ωB97M-V/SMD//B3LYP-D4 predicts that transition state no. 3 in the aqueous reaction of the fluorine anion F⁻ that cleaves the Si-O bond of SiF₃-OSiH₃, a SiO₂ cluster model (4 further explicit waters, etchant at 1 mol/L, associative path; at this point: 2 H transfers) has a Wiberg bond index (WBI) for the Si-O bond to the departing group of 0.51, an IAO-derived charge of the silicon center of 1.95 e and an IAO-derived partial atomic charge on the O being displaced of -1.00 e.
ωB97M-V/SMD//B3LYP-D4 predicts that the second intermediate in the aqueous cleavage of the Si-O bond of Si(C6H5)(OH)2-OSiH3 (a cluster model of a low-k film or a silane's monolayer) by water (helped by H3PO4) (3 further explicit waters, etchant at 1 mol/L, associative path; at this point: adduct) has a Wiberg bond index (WBI) for the Si-O bond to the departing group of 0.47, an IAO-derived charge of the silicon center of 1.75 e and an IAO-derived partial atomic charge on the O being displaced of -0.99 e.
ωB97M-V/SMD//B3LYP-D4 gives the eighth transition state in the aqueous cleavage of the Si-O bond of Si(NH2)2(OH)-OSiH3 (a cluster model of silicon oxynitride) by H3PO4 with H3O⁺ (3 further explicit waters, etchant at 1 mol/L, its parts already together, associative path; at this point: Si-O breaks) a Wiberg bond index (WBI) for the Si-O bond to the departing group of 0.16, an IAO-derived charge of the silicon center of 1.83 e and an IAO-derived partial atomic charge on the O being displaced of -0.87 e.
ωB97M-V/SMD//B3LYP-D4 gives the fifth intermediate in the aqueous cleavage of the Si-O bond of Si(NH2)(OH)2-OSiH3 (a cluster model of silicon oxynitride) by H3PO4 with H3O⁺ (3 further explicit waters, etchant at 1 mol/L, its parts already together, associative path; at this point: adduct) a Wiberg bond index (WBI) for the Si-O bond to the departing group of 0.38, an IAO-derived charge of the silicon center of 1.88 e and an IAO-derived partial atomic charge on the O being displaced of -0.82 e.
ωB97M-V/SMD//B3LYP-D4 gives the intermediate in the aqueous cleavage of the Si-O bond of Si(OH)3-OPO(OH)2 (a cluster model of phosphosilicate glass) by water (helped by NH3) (3 further explicit waters, etchant at 1 mol/L, associative path; at this point: adduct) a Wiberg bond index (WBI) for the Si-O bond to the departing group of 0.46, an IAO-derived charge of the silicon center of 1.88 e and an IAO-derived partial atomic charge on the O being displaced of -0.99 e.
ωB97M-V/SMD//B3LYP-D4 gives the first intermediate in the aqueous cleavage of the Si-O bond of SiF2-O in the ring SiF2O(SiH2O) (a cluster model of strained SiO2) by H3PO4 (3 further explicit waters, etchant at 1 mol/L, associative path; at this point: adduct) a Wiberg bond index (WBI) for the Si-O bond to the departing group of 0.65, an IAO-derived charge of the silicon center of 1.98 e and an IAO-derived partial atomic charge on the O being displaced of -1.02 e.
ωB97M-V/SMD//B3LYP-D4 gives the second intermediate in the aqueous cleavage of the Si-O bond of Si(OSiH3)3-OSiH3 (a cluster model of SiO2) by HF with HCl (3 further explicit waters, etchant at 1 mol/L, its parts already together, associative path; at this point: adduct) a Wiberg bond index (WBI) for the Si-O bond to the departing group of 0.31, an IAO-derived charge of the silicon center of 1.92 e, an IAO-derived partial atomic charge on the O being displaced of -0.83 e and a Wiberg bond order (WBO) of the new silicon–fluorine bond of 0.52.
ωB97M-V/SMD//B3LYP-D4 predicts that the second transition state in the aqueous cleavage of the Si-O bond of Si(OSiH3)2F-OSiH3 (a cluster model of SiO2) by acetic acid (3 further explicit waters, etchant at 1 mol/L, associative path; at this point: Si-O breaks and H transfer) has a Wiberg bond index (WBI) for the Si-O bond to the departing group of 0.18, an IAO-derived charge of the silicon center of 1.96 e and an IAO-derived partial atomic charge on the O being displaced of -0.87 e.
ωB97M-V/SMD//B3LYP-D4 predicts that the first transition state in the aqueous cleavage of the Si-O bond of Si(CH3)F2-OSiH3 (a cluster model of a low-k organosilicate) by H3PO4 (3 further explicit waters, etchant at 1 mol/L, associative path; at this point: Si-O forms) has a Wiberg bond index (WBI) for the Si-O bond to the departing group of 0.71, an IAO-derived charge of the silicon center of 1.88 e, an IAO-derived partial atomic charge on the O being displaced of -1.00 e and a Wiberg index of the developing Si···O bond of 0.23.
ωB97M-V/SMD//B3LYP-D4 gives the second intermediate in the aqueous cleavage of the Si-O bond of SiF-O at a bridgehead of the cage Si(OSiH2O)3SiH (a cluster model of SiO2) by HF with H3O⁺ (3 further explicit waters, etchant at 1 mol/L, its parts already together, associative path; at this point: adduct) a Wiberg bond index (WBI) for the Si-O bond to the departing group of 0.33, an IAO-derived charge of the silicon center of 1.98 e and an IAO-derived partial atomic charge on the O being displaced of -0.84 e.
ωB97M-V/SMD//B3LYP-D4 gives the second transition state in the aqueous cleavage of the Si-O bond of Si(OSiH3)2(CH3)-OSiH3 (a cluster model of a low-k organosilicate) by water (helped by F⁻) (3 further explicit waters, etchant at 1 mol/L, associative path; at this point: 2 H transfers) a Wiberg bond index (WBI) for the Si-O bond to the departing group of 0.48, an IAO-derived charge of the silicon center of 1.76 e and an IAO-derived partial atomic charge on the O being displaced of -1.02 e.
ωB97M-V/SMD//B3LYP-D4 gives the second transition state for breaking the Si-O bond between Si(CH₃)(OH)₂ and OSiH₃ with H₃PO₄ in aqueous solution, in a cluster model of a low-k organosilicate (6 further explicit waters, etchant at 1 mol/L, associative path; at this point: Si-O breaks) a Wiberg bond index (WBI) for the Si-O bond to the departing group of 0.19, an IAO-derived charge of the silicon center of 1.80 e and an IAO-derived partial atomic charge on the O being displaced of -0.87 e.
ωB97M-V/SMD//B3LYP-D4 predicts that the first transition state in the aqueous cleavage of the Si-O bond of Si(C2H5)(CH3)2-OSiH3 (a cluster model of a silylated oxide or low-k film) by F⁻ (3 further explicit waters, etchant at 1 mol/L, associative path; at this point: Si-F forms) has a Wiberg bond index (WBI) for the Si-O bond to the departing group of 0.55, an IAO-derived charge of the silicon center of 1.52 e, an IAO-derived partial atomic charge on the O being displaced of -1.01 e and a Wiberg index of the developing Si···F bond of 0.17.
ωB97M-V/SMD//B3LYP-D4 gives the second transition state in the aqueous cleavage of the Si-O bond of Si(OSiH3)2F-OSiH3 (a cluster model of SiO2) by NH2OH (by its O) (3 further explicit waters, etchant at 1 mol/L, associative path; at this point: H transfer) a Wiberg bond index (WBI) for the Si-O bond to the departing group of 0.43, an IAO-derived charge of the silicon center of 1.90 e and an IAO-derived partial atomic charge on the O being displaced of -0.91 e.
ωB97M-V/SMD//B3LYP-D4 gives the third intermediate in the aqueous cleavage of the Si-O bond of SiF3-OSi(OH)3 (a cluster model of SiO2) by water (helped by acetic acid) (3 further explicit waters, etchant at 1 mol/L, associative path; at this point: adduct) a Wiberg bond index (WBI) for the Si-O bond to the departing group of 0.34, an IAO-derived charge of the silicon center of 1.97 e and an IAO-derived partial atomic charge on the O being displaced of -0.85 e.
ωB97M-V/SMD//B3LYP-D4 gives the third transition state in the aqueous cleavage of the Si-O bond of Si(OH)3-OH by H3PO4 (2 further explicit waters, etchant at 1 mol/L, associative path; at this point: Si-O breaks) a Wiberg bond index (WBI) for the Si-O bond to the departing group of 0.23, an IAO-derived charge of the silicon center of 1.91 e and an IAO-derived partial atomic charge on the O being displaced of -0.73 e.
ωB97M-V/SMD//B3LYP-D4 predicts that the fourth transition state in the aqueous cleavage of the Si-O bond of Si(OSiH3)F2-OSiH3 (a cluster model of SiO2) by HF2⁻ (4 further explicit waters, etchant at 1 mol/L, associative path; at this point: Si-O breaks) has a Wiberg bond index (WBI) for the Si-O bond to the departing group of 0.11, an IAO-derived charge of the silicon center of 2.00 e and an IAO-derived partial atomic charge on the O being displaced of -0.87 e.
ωB97M-V/SMD//B3LYP-D4 predicts that the first transition state in the aqueous cleavage of the Si-O bond of SiF3-OAl(OH)2(H2O) (a cluster model of a silicate of Al) by water (helped by H3PO4) (3 further explicit waters, etchant at 1 mol/L, associative path; at this point: Si-O forms and H transfer) has a Wiberg bond index (WBI) for the Si-O bond to the departing group of 0.90, an IAO-derived charge of the silicon center of 2.03 e, an IAO-derived partial atomic charge on the O being displaced of -1.06 e and a Wiberg index of the developing Si···O bond of 0.24.
ωB97M-V/SMD//B3LYP-D4 predicts that the second transition state in the aqueous cleavage of the Si-O bond of Si(CH2OH)(OH)2-OSiH3 (a cluster model of a low-k film or a silane's monolayer) by acid hydrolysis with H3O⁺ (3 further explicit waters, etchant at 1 mol/L, associative path; at this point: Si-O breaks and H transfer) has a Wiberg bond index (WBI) for the Si-O bond to the departing group of 0.31, an IAO-derived charge of the silicon center of 1.79 e and an IAO-derived partial atomic charge on the O being displaced of -0.84 e.